Computed values

formula; symmetry; case; functional; remark; result
InAl2GaP2Sb2; P1; -; r2SCAN+D3(BJ); doubtful: it includes the strain energy of another functional's geometry; enthalpy of formation -0.37 eV atom⁻¹
Co3Pt; I4/mmm; -; DFT (PBEsol); -; B0 242 GPa
Fe3CoPdPt; P2/m; 1 + 1 superlattice; PET-OMat-S (machine-learned potential); -; volume per atom 13.1 A^3/atom
ZrCu; Cmmm; -; MACE-MPA-0 (machine-learned potential); doubtful: it relaxed to a cell whose proportions differ from the given one's by over 8%; volume per atom 17.5 A^3/atom
Ti5Cr; P-62m; -; DFT (LDA); -; total magnetic moment per atom 0.32 μB per atom
UAs2O6; C2/m; -; HSE06+D3(BJ); -; calculated bandgap energy 3.18 eV
BaSrEuBi2; P2/m; 1 + 1 superlattice; hybrid DFT (HSE06); -; highest spin magnetic moment among all atomic sites 6.742 Bohr magnetons
Sr2CdSi; Amm2; -; r2SCAN-L; -; volume per atom 31.6 A^3/atom
ordered Hg0.5Cd0.5S; Cm; -; AM05; doubtful: it includes the strain energy of another functional's geometry; enthalpy of formation -0.41 eV atom⁻¹
MnCdSe2; P-3m1; 3 + 3 superlattice; hybrid DFT (HSE06); not the ground state; total magnetic moment per atom 1.25 μB per atom
CoAlGe; Pnma; -; DFT (r2SCAN); -; "ρ 6.187 g/cm^3; mean nearest-neighbor separation 2.369 Å; a 7.739 Å; lattice parameter b 3.937 Å; lattice constant c 5.587 Å; mean Al–neighbor distance (10 nearest neighbors) 2.638 Å"
BaSrCu6Si2; P-4m2; 1 + 1 superlattice; r2SCAN+SOC; -; density of electronic states g(E) within roughly 0.4 eV on either side of the Fermi level 0.402 states/eV per atom
CdZn2BiSb; P3m1; 1 + 1 superlattice; r2SCAN-L; -; density of electronic states g(E) within roughly 0.4 eV on either side of the Fermi level 0.300 states/eV per atom
Ge3SSeTe; Imm2; -; DFT (PBEsol); -; enthalpy of formation -0.17 eV atom⁻¹
ST12 Si; -; -; HSE06+BSE; -; median ħω of optical transitions 3.158 eV
Mg2Pd3Au3; Pmm2; 1 + 1 superlattice; DFT (PBEsol); -; density of electronic states g(E) within roughly 0.4 eV on either side of the Fermi level 0.365 states/eV per atom